First-principles data

* diffusion of the pair of substitutional Mo and a vacancy on Al sites along the Σ3 (112)[1-10] symmetric tilt grain boundary in L12 Al3Sc: GGA-PBEsol (remark: not checked against measurements) segregation energy from the same defect in bulk Al3Sc (negative if bound) -1.18 eV
* diffusion of the interstitial B along the coincidence interface of Al3Sc(111) with Ti-terminated TiN(111), matched at 1:4 surface cells, rotated by 0°, TiN strained by -3.4% and -3.4%: r2SCAN meta-GGA (remark: this method missed its lab check; an idealized interface) segregation energy from the same defect in bulk Al3Sc (negative if bound) -0.46 eV